Computed values

Calculations on La2Pt4Al3Si (P-4m2, No. 115) with DFT-r2SCAN yield a formation energy of -1.19 eV atom⁻¹.
Calculations on Y2PdPt3In2 (P3m1) with DFT-r2SCAN yield an unscreened intraband plasma energy of 4.68 eV, a minimum unscreened ħω_p over polarizations of 3.80 eV, an energy of the lowest plasmon mode of 12.21 eV, a plasmonic FOM (−Re ε/Im ε) at 633 nm of 0.37, a solar absorptance of an opaque sample of 39 % and a luminous transmittance of a 10 nm thick film of 37 %.
Calculations on GdCrOSe2 (C2/m) with DFT-r2SCAN yield a cell volume per atom of 17.9 Å³/atom.
With r2SCAN+rVV10, we obtain for Cs2PuO2Cl4 (C2/m) a bulk modulus of 18 GPa.
With DFT-r2SCAN, we obtain for WFe3Al2 (P4/mmm) a DOS at EF with SOC of 0.50 per eV per atom and an E_coh (SOC) of 4.85 eV atom⁻¹.
With DFT-r2SCAN, we obtain for LuRh4B4 (I41/acd, No. 142) a minimum B–B interatomic distance of 1.75 Å, a shortest Rh–B bond length of 2.16 Å and a shortest Lu–Rh bond length of 2.88 Å.
Calculations on Nb4MoGe3 (I4/mcm) with DFT-r2SCAN yield a principal component of the electric field gradient at the niobium site of -1.65 ×10²¹ V/m², a Nb-site field-gradient asymmetry parameter of 0.13, a magnitude of the Nb quadrupole coupling constant of 12.8 MHz, a highest-frequency Nb NQR line of 2.13 MHz, a principal component of the electric field gradient at the molybdenum site of -5.40 ×10²¹ V/m² and a Mo-site field-gradient asymmetry parameter of 0.00.
With DFT-r2SCAN, we obtain for Ba6MgSi2 (Immm, No. 71) a mean Ba Bader volume of 40.8 Å³, a mean Mg Bader volume of 69.9 Å³ and a mean Si Bader volume of 41.2 Å³.